DFT results

Formula & Symmetry & Case & Functional & Remark & Result \\
\hline
rock-salt barium sulphide & Fm$\bar{3}$m & (001) facet, film thickness 9.6 Å & PBE & - & average nearest-neighbor distance ⟨d$_{NN}$⟩ 3.157 Å; extent of the slab's atomic coordinates along the surface normal 6.331 Å; shortest interatomic distance d$_{min}$ 3.148 Å \\
Sn$_{2}$GeSe$_{6}$ & P$\bar{3}$1m & 2D form, layer number N = 1 & PBE+D3(BJ) & - & average nearest-neighbor distance ⟨d$_{NN}$⟩ 2.620 Å; separation of the outermost nuclei along the surface normal 3.140 Å; a-axis length 6.499 Å \\
Al$_{4}$CoRu & R$\bar{3}$m & (11$\bar{2}$0) facet, film thickness 8.1 Å & PBE & - & average nearest-neighbor distance ⟨d$_{NN}$⟩ 2.433 Å; extent of the slab's atomic coordinates along the surface normal 6.469 Å; shortest interatomic distance d$_{min}$ 2.382 Å \\
Zr4PtZn & C2/m & (100) surface, 10.7 Å film & LDA & - & average nearest-neighbor distance ⟨d$_{NN}$⟩ 2.758 Å; extent of the slab's atomic coordinates along the surface normal 8.822 Å; shortest interatomic distance d$_{min}$ 2.658 Å \\
SnZnSe2 & R3m & sheet, 2 layers & PBE+D3(BJ) & - & average nearest-neighbor distance ⟨d$_{NN}$⟩ 2.563 Å; separation of the outermost nuclei along the surface normal 12.71 Å; mean layer spacing 7.844 Å \\
NiCu3 & R-3m & (11-20) surface, 6.2 Å film & PBEsol & - & average nearest-neighbor distance ⟨d$_{NN}$⟩ 2.416 Å; extent of the slab's atomic coordinates along the surface normal 4.923 Å; shortest interatomic distance d$_{min}$ 2.317 Å \\
Ni$_{2}$Fe$_{5}$ & C2/m & (100) facet, film thickness 12.2 Å & PBEsol & - & average nearest-neighbor distance ⟨d$_{NN}$⟩ 2.401 Å; extent of the slab's atomic coordinates along the surface normal 11.29 Å; shortest interatomic distance d$_{min}$ 2.335 Å \\
Mo$_{5}$Ti & P2/m & (100) facet, film thickness 8.3 Å & PBE & - & average nearest-neighbor distance ⟨d$_{NN}$⟩ 2.585 Å; extent of the slab's atomic coordinates along the surface normal 6.866 Å; shortest interatomic distance d$_{min}$ 2.459 Å \\
scheelite-type lead(II) molybdate & - & (001) facet, film thickness 9.0 Å & PBEsol & - & average nearest-neighbor distance ⟨d$_{NN}$⟩ 1.900 Å; extent of the slab's atomic coordinates along the surface normal 7.754 Å; shortest interatomic distance d$_{min}$ 1.742 Å \\
ordered InSe$_{0.5}$S$_{0.5}$ & P6$_{3}$mc & 2D form, layer number N = 1 & PBE+D3(BJ) & - & average nearest-neighbor distance ⟨d$_{NN}$⟩ 2.599 Å; separation of the outermost nuclei along the surface normal 5.289 Å; a-axis length 3.948 Å \\
ordered In$_{0.5}$Ga$_{0.5}$Bi & P4$_{2}$/nmc & (001) facet, film thickness 19.7 Å & PBE & - & average nearest-neighbor distance ⟨d$_{NN}$⟩ 3.039 Å; extent of the slab's atomic coordinates along the surface normal 18.44 Å; shortest interatomic distance d$_{min}$ 2.989 Å \\
aluminium oxide (Al$_{2}$O$_{3}$) & R3m & (11$\bar{2}$0) facet, film thickness 10.6 Å & PBE & - & average nearest-neighbor distance ⟨d$_{NN}$⟩ 1.821 Å; extent of the slab's atomic coordinates along the surface normal 10.28 Å; shortest interatomic distance d$_{min}$ 1.711 Å \\
ordered Sc$_{0.5}$Ga$_{0.5}$N & P3m1 & (11$\bar{2}$0) facet, film thickness 6.8 Å & PBE & - & average nearest-neighbor distance ⟨d$_{NN}$⟩ 1.945 Å; extent of the slab's atomic coordinates along the surface normal 5.265 Å; shortest interatomic distance d$_{min}$ 1.874 Å \\
hcp manganese metal & P6$_{3}$/mmc & (0001) facet, film thickness 8.0 Å & PBE & doubtful & average nearest-neighbor distance ⟨d$_{NN}$⟩ 2.360 Å; extent of the slab's atomic coordinates along the surface normal 5.850 Å; shortest interatomic distance d$_{min}$ 2.360 Å \\
titania (TiO$_{2}$) & P3$_{2}$21 & (10$\bar{1}$1) facet, film thickness 3.9 Å & PBEsol & - & average nearest-neighbor distance ⟨d$_{NN}$⟩ 1.864 Å; extent of the slab's atomic coordinates along the surface normal 2.001 Å; shortest interatomic distance d$_{min}$ 1.860 Å \\
WMoTe4 & Pmn21 & sheet, 2 layers & r2SCAN+D3(BJ) & - & average nearest-neighbor distance ⟨d$_{NN}$⟩ 2.738 Å; separation of the outermost nuclei along the surface normal 11.27 Å; mean layer spacing 7.139 Å \\
In$_{3}$Cd & P6$_{3}$/mmc & (0001) facet, film thickness 8.1 Å & PBE & - & average nearest-neighbor distance ⟨d$_{NN}$⟩ 3.325 Å; extent of the slab's atomic coordinates along the surface normal 5.482 Å; shortest interatomic distance d$_{min}$ 3.295 Å \\
lanthanum scandate (LaScO$_{3}$) & P6$_{3}$/mmc & (10$\bar{1}$0) facet, film thickness 6.5 Å & PBEsol & - & average nearest-neighbor distance ⟨d$_{NN}$⟩ 2.087 Å; extent of the slab's atomic coordinates along the surface normal 5.270 Å; shortest interatomic distance d$_{min}$ 1.960 Å \\
anatase-type SnO2 & I41/amd & (001) surface, 20.8 Å film & PBE & - & average nearest-neighbor distance ⟨d$_{NN}$⟩ 2.089 Å; extent of the slab's atomic coordinates along the surface normal 19.37 Å; shortest interatomic distance d$_{min}$ 2.080 Å \\
Zn$_{3}$S$_{2}$Se & Imm2 & (100) facet, film thickness 7.7 Å & PBEsol & - & average nearest-neighbor distance ⟨d$_{NN}$⟩ 2.291 Å; extent of the slab's atomic coordinates along the surface normal 6.334 Å; shortest interatomic distance d$_{min}$ 2.251 Å \\
Al$_{6}$P$_{4}$SbAs & Cm & (010) facet, film thickness 11.9 Å & PBEsol & - & average nearest-neighbor distance ⟨d$_{NN}$⟩ 2.381 Å; extent of the slab's atomic coordinates along the surface normal 10.40 Å; shortest interatomic distance d$_{min}$ 2.330 Å \\
cristobalite-like germanium diselenide & I$\bar{4}$2d & (110) facet, film thickness 6.1 Å & PBEsol & - & average nearest-neighbor distance ⟨d$_{NN}$⟩ 2.313 Å; extent of the slab's atomic coordinates along the surface normal 6.408 Å; shortest interatomic distance d$_{min}$ 2.226 Å \\
ZrHfCO & R3m & (11$\bar{2}$0) facet, film thickness 6.5 Å & PBEsol & - & average nearest-neighbor distance ⟨d$_{NN}$⟩ 2.162 Å; extent of the slab's atomic coordinates along the surface normal 4.860 Å; shortest interatomic distance d$_{min}$ 2.110 Å \\
europium(II) telluride (EuTe) & Fm$\bar{3}$m & (001) facet, film thickness 9.6 Å & PBEsol & - & average nearest-neighbor distance ⟨d$_{NN}$⟩ 3.145 Å; extent of the slab's atomic coordinates along the surface normal 6.538 Å; shortest interatomic distance d$_{min}$ 3.101 Å \\